WZrS2Te2 (P3m1); r2SCAN+rVV10; N(EF) 0.315 states/eV per atom
delta1-MoN; SCAN; N(EF) 0.531 states/eV per atom; Fermi-surface average of vF 6.513 10⁵ m/s
CoB (Cmcm); DFT-PBE; N(EF) 0.347 states/eV per atom; Fermi-surface average of vF 3.176 10⁵ m/s
Bi2SbS3 (P-3m1), pressure: 1 GPa; DFT-PBE (remark: doubtful); N(EF) 0.579 states/eV per atom
Rb2VPAs (Immm); WC; N(EF) 0.418 states/eV per atom; spin polarization near the Fermi level 25.69 %; max. atomic spin moment ms 1.640 Bohr magnetons
ZrNbN2 (P3m1); DFT (r2SCAN); N(EF) 0.747 states/eV per atom; Fermi-surface average of vF 2.818 10⁵ m/s
PdPbBi (I4mm); rVV10; N(EF) 0.415 states/eV per atom; Fermi-surface average of vF 8.711 10⁵ m/s
Re2NiSn (Ama2); DFT-PBE; N(EF) 0.709 states/eV per atom
Ti2TaNbSi2Ge2 (Pmm2), (010)-plane biaxial strain: +1%; DFT-PBE; N(EF) 0.500 states/eV per atom; E(ε) − E(0) 3.278 meV/atom; average in-plane stress (tensile positive) 3.327 GPa
HfTi2NiSi4 (Pm), pressure: 5 GPa; DFT-PBE; N(EF) 0.601 states/eV per atom
InP (P4/nmm); PBE+D3(BJ) (remark: doubtful); N(EF) 0.240 states/eV per atom; Fermi-surface average of vF 3.695 10⁵ m/s
Ta4C3N (Fmm2), +1.12% shear strain between [100] and [010]; DFT-PBE; N(EF) 0.616 states/eV per atom; shearing stress 1.310 GPa
ordered W0.5Mo0.5Te2, two-dimensional (2D) nanosheet, -2% uniaxial strain along the shortest lattice vector; DFT-PBE; N(EF) 0.246 states/eV per atom
ordered CdS0.25Se0.75 (P4/mmm); DFT (LDA); N(EF) 0.246 states/eV per atom
ZrVC2 (P4/mmm), -1.5% biaxial strain in the (001) plane; DFT-PBEsol; N(EF) 0.472 states/eV per atom; Fermi-surface average of vF 4.016 10⁵ m/s; E(ε) − E(0) 9.912 meV/atom; average in-plane stress (tensile positive) -9.850 GPa
Mn4Co4CN (P4/mmm), pressure: 1.5 GPa; DFT (r2SCAN); N(EF) 0.348 states/eV per atom; spin polarization near the Fermi level -25.27 %; max. atomic spin moment ms 3.029 Bohr magnetons